DFT results

GeSe (amorphous), reaction Ge-Se + NH3 → Ge-NH2 + H-Se of one molecule with one Ge-Se bond, single representative site in the absence of the molecule, bond length 2.4 Å, bond angle 98° at Se, nearest neighbors 4 Se for the attacked Ge and 2 Ge for the leaving Se
functional: r²SCAN+rVV10
remark: a learned potential made the glass
net charge on the attacked Ge by Bader partitioning: 0.94 e
Bader charge on the leaving Se atom: -0.54 e